DFT results

Within DFT (PBEsol), AgLiMnS2 [I-4m2] (remark: not the ground state) is found to have a net spin moment of 0.9 Bohr magnetons per atom.

zinc blende MgSe [F-43m] was studied in PET-OMat-S (machine-learned potential), where its E_f equals -1.3 eV atom⁻¹. As measured, MgSe (phase not stated) has a formation enthalpy of -65.2 kcal/mol (298 K).

Within PET-OMAD-S (machine-learned potential), ordered RuGe0.25Si0.75 [R3] (remark: without LO-TO splitting) is found to have an ω_max(Γ) of 425 cm-1.

Within optB88-vdW, AgCrSeTe [R3m] (-1.5% biaxial strain in the (0001) plane) is found to have a calculated Eg of 0.0 eV.

Within DFT (PBEsol), Al2NP [P3m1] (+2.4% biaxial strain in the (0001) plane) is found to have a softest optical mode frequency at q = 0 (negative if unstable) of 146.2 cm-1.

ordered Ge0.5Si0.5O2 [C222_1] (+0.5% biaxial strain in the (010) plane) was studied in DFT (PBEsol), where its cell volume per atom equals 15 Å³ per atom.

Within rev-vdW-DF2, VMoTe4 [P-6m2] is found to have a cell volume per atom of 25 Å³ per atom.

ordered Cd0.5Zn0.5S [P3m1] (on the lattice of CdZnSe2) was studied in PET-OMAD-S (machine-learned potential), where its B0 equals 34 GPa.

RbPtVF6 [Imma] was studied in PBE+U, where its net spin moment equals 0.0 Bohr magnetons per atom.

Within DFT (PBEsol), Sr3BaHF7 [Amm2] is found to have an E_f of -3.5 eV atom⁻¹.

In3AlGa2P6 [P31m] was studied in DFT (PBEsol) (remark: doubtful), where its total (electronic + ionic) dielectric constant equals 13.

NiCo2S4 [Fd-3m] (-3% uniaxial strain along [001]) was studied in DFT (PBEsol), where its N(E) within ~0.4 eV of EF equals 0.514 states/eV per atom, its E(ε) − E(0) equals 6.879 meV atom⁻¹ and its applied uniaxial stress (σ > 0 for tension) equals -4.979 GPa.